Compound	Space group	Case	Method	Remark	Heat of formation [eV atom⁻¹]	expt.
FePd	R-3m	spins ferromagnetic	DFT-PBE	-	0.01	-
GeSiSb2	R3m	-	PBE+D3(BJ)	-	0.29	-
magnesium antimonide	P-3m1	-	DFT-PBEsol	-	-0.37	formation enthalpy = -68.1 kcal/mol
cubic antiperovskite lithium oxychloride	-	-	DFT (LDA)	-	-2.07	-
ZnGa2SiO6	P4/mmm	-	DFT-PBEsol	-	-1.10	-
Ta2MoLi	Fm-3m	-	DFT (r2SCAN)	-	0.22	-
HfTiGe2O8	I-4	-	AM05	doubtful: it includes the strain energy of another functional's geometry	-2.44	-
LaFeLu2O6	Amm2	-	PW91	doubtful: it includes the strain energy of another functional's geometry	-2.96	-
Ge3SSe2	Immm	-	DFT-PBE	-	-0.21	-
W2MoO9	P4/mmm	-	TPSS	doubtful: it includes the strain energy of another functional's geometry	-1.97	-
YAl3O6	R3	-	TPSS	doubtful: it includes the strain energy of another functional's geometry	-3.20	-
Hg4SeTe3	P3m1	-	DFT-PBE	-	-0.16	-